First-principles data

a-In-Ga-O (cation ratio In:Ga = 1:5), Ga atom (bonded to 5 O; to 4 O without the defect; 3.91 Å from the defect) at interstitial H (charge -1; as a hydroxyl; nearest metals Ga at 2.5 Å, In at 2.7 Å, Ga at 2.7 Å, Ga at 2.9 Å and Ga at 2.9 Å); DFT (r2SCAN) (remark: such values missed their lab check; a learned potential made the glass; metals trap two of the electrons, and in HSE06 such forms are almost never as stable as charge +1; the sign means little, as η is near 1); ⁷¹Ga C_Q: -17.9 MHz; quadrupolar asymmetry: 0.97
polar orthorhombic (Pca21) HfO2 with C on 1.56% of the anion sites and compensating vacancies on 1.56% of the O sites, stress-free, Hf32CO62 cell, uniform polarization reversal with the polar and spacer layers swapping roles; r2SCAN+rVV10; mean anion displacement relative to the cations: 0.527 Å; mean effective charge of an anion over its switching displacement: -1.98 e
a-In-Zn-O (cation ratio In:Zn = 1:3), O atom (neighbours Zn at 1.91 Å (which has 4 O), Zn at 1.94 Å (3 O), Zn at 2.00 Å (3 O), In at 2.16 Å (5 O); 2.59 Å from the defect) at an O vacancy holding one H (charge +1; as H on metal; the missing O was bonded to 1 In and 3 Zn; nearest metals Zn at 2.0 Å, Zn at 2.1 Å, In at 2.4 Å, Zn at 2.8 Å and Zn at 3.4 Å); DFT (r2SCAN) (remark: not checked against measurements; a learned potential made the glass; without the cell's charged background, about 0.2 eV higher per unit of positive charge; with the core hole its sign may differ); initial-state chemical shift of the O 1s binding energy from its mean in the defect-free film: 0.25 eV; initial-state O 1s core-level binding energy shift relative to the same atom in the defect-free structure: 0.39 eV
solid Li2(hmds)2(C4H10O)2 (C4H10O has SMILES CCOCC), molecular crystal, sp. gr. P-4n2, Z(primitive) = 2; rev-vdW-DF2 (remark: this method missed its lab check on differences between like compounds; melting and decomposition are ignored; this method overstates metal-organics' vapor pressures, on average over tenfold; a very soft mode may overstate the entropy and pressure; this functional's sublimation energies depend on the pseudopotentials); log10 of the 25 °C saturation vapor pressure in Pa: -7.2; log10 of the 125 °C saturation vapor pressure in Pa: -0.5; log10 of the 175 °C saturation vapor pressure in Pa: 1.7; log10 of the 225 °C saturation vapor pressure in Pa: 3.4; sublimation point at 1 Torr: 460 K
cubic Y2O3, pair made of an Y-site vacancy and N replacing O, charge 0, spin 1, on the Y site with 6 O at a mean 2.28 Å, about C1 symmetry, nucleus: N with 1 O at 1.26 Å and 2 Y at 2.70 to 2.75 Å, part of the defect and with the most spin; PBEsol on HSE06 geometries; isotropic part of the nitrogen-14 hyperfine tensor: 12.8 MHz; ¹⁴N anisotropic hyperfine constant b (A∥ = a + 2b): -16.7 MHz; ¹⁴N nuclear quadrupole coupling constant: 2.16 MHz; net unpaired spin inside the atomic Voronoi polyhedron: 1.266 electrons
GdScO3 crystallized in a perovskite lattice, (110)-oriented film under 0% biaxial strain, space group P-1, pseudocubic axes with a ≤ b, single domain, 0 K, constant strain; r2SCAN+rVV10 with PBEsol's Born charges and ε∞ (remark: not checked against measurements); lowest principal value of the static dielectric constant κ: 21.2; middle principal value of the diagonalised static permittivity tensor: 25.7; static relative permittivity εr (maximum principal value): 29.2
α-In2Se3-type In2S2Se QL, atomic order S-In-S-In-Se (bottom first), polar structure (tetrahedral metal below), homogeneous polarization reversal with the lattice held fixed; HSE06 on r2SCAN+rVV10 geometries (remark: not checked against measurements; not at this method's own saddle); barrier for switching out of the polar form: 78.52 meV per 5-atom cell
amorphous Sc2O3, reaction Sc-O + HF → Sc-F + H-O of one molecule with one Sc-O bond, at one 2.45 Å bond picked as typical, with the attacked Sc bonded to 7 O, and the leaving O to 5 Sc at angles of 89°, 89°, 92° and 155° to the bond; r2SCAN on r2SCAN+rVV10 geometries (remark: the same calculation in r2SCAN+rVV10 missed its lab check on reaction energies; a learned potential made the glass; other bonds change too; the search is unsure in glasses with a metal; the molecule falls apart with no barrier; the attacked bond doesn't fully break); overall reaction energy from the free gas molecule and guest-free glass to the product (negative if downhill): 0.11 eV